Calculated properties

formula & system & method & computed minimum direct band gap [eV] & measured \\
\hline
wurtzite indium(III) nitride & (11-20) surface plane, 5.4 Å thick film & HSEsol & 1.170 & bulk InN (P63mc): band gap = 0.67 eV (direct) \\
hexagonal zinc(II) selenide & (10-10) surface plane, 3.5 Å thick film & HSE06+D3(BJ) & 3.282 & bulk ZnSe (wurtzite, P63mc): band gap = 2.8 eV (300 K, direct) \\